AlN, Ru incorporated on the Al sublattice (RuAl), charge state -2, total spin 3/2, approximate point group C3v by PBEsol on HSE06 geometries → net spin on all the Al atoms 0.30 electrons, net spin on all the N atoms 0.67 electrons, net spin on all the Ru atoms 2.03 electrons
GaN, Mn–Al complex (MnGa–AlGa), +1 charge state, S = 3/2, symmetry close to C1 by r2SCAN on HSE06 geometries → net spin on all the Al atoms 0.01 electrons, net spin on all the Ga atoms 0.11 electrons, net spin on all the Mn atoms 2.90 electrons, net spin on all the N atoms -0.03 electrons